Calculated properties

## Al6NP4As [Pm], neutral Al vacancy (site 4 of 6), 48-atom cell, from the pure elements
HSE06 results
remark: doubtful: it includes the strain energy of another functional's geometry
ΔEf: 5.24 eV

## tetragonal SrTi2Nb2O6 [No. 123], neutral Ti-on-Nb antisite defect (TiNb), 44-atom cell, from the pure elements
SCAN results
remark: doubtful: it includes the strain energy of another functional's geometry
ΔEf: -1.22 eV

## tetragonal La6YS8 [No. 139], neutral Y-on-La antisite defect (YLa), 30-atom cell, from the pure elements
BEEF-vdW results
remark: doubtful: it includes the strain energy of another functional's geometry
ΔEf: 0.37 eV

## orthorhombic CuAsSe [No. 62], neutral Se monovacancy (VSe), 24-atom cell, from the pure elements
PET-OMat-S (machine-learned potential) results
ΔEf: 1.81 eV

## trigonal Pb2Sn4S3Se3 [No. 156], neutral S-on-Sn antisite defect (SSn) (site 4 of 4), 36-atom cell, from the pure elements
SOGGA results
remark: doubtful: it includes the strain energy of another functional's geometry
ΔEf: 1.84 eV

## monoclinic In2Ga3P3Sb2 [No. 8], neutral P-on-Sb antisite defect (PSb) (next to 3 Ga and 1 In), 30-atom cell, from the pure elements
mBEEF results
remark: doubtful: it includes the strain energy of another functional's geometry
ΔEf: -0.45 eV

## hexagonal Ti2Nb3CN4 [No. 187], neutral C monovacancy (VC), 40-atom cell, from the pure elements
PBEsol results
ΔEf: 0.60 eV

## orthorhombic Ca2Pd2Si [No. 43], neutral Si-on-Pd antisite defect (SiPd), 30-atom cell, from the pure elements
r2SCAN+SOC results
remark: doubtful: it includes the strain energy of another functional's geometry
ΔEf: 1.11 eV